HSEsol predicts that monoclinic Hg$_{8}$Cd$_{3}$OsTe$_{8}$S$_{4}$ [Cm, monoclinic] has a net spin moment of 0.00 μB per atom. r2SCAN+rVV10 gives the (010) surface plane of orthorhombic perovskite CaHfO$_{3}$ (remark: from the mean of two faces 1.5 eV apart; about 1.2 eV more on a face of like energy) an E$_{vac}$ − E$_{CBM}$ (semilocal DFT) of 0.64 eV and an ionisation potential from a semi-local functional of 5.68 eV.